DFT results

* AgSnF6 [P-1]: DFT-PBE formation energy per atom -1.9 eV atom⁻¹
* TaScSiGe [Pmc21, no. 26]: DFT-PBEsol density of states within about 0.2 eV of the Fermi energy 0.239 states/eV per atom
* Ti2SrBaO6 [R3m, no. 160]: DFT-PBEsol formation energy per atom -3.2 eV atom⁻¹
* Mg3Zn3S4Se2 [Cm]: PBE0@PBE calculated smallest direct gap 3.328 eV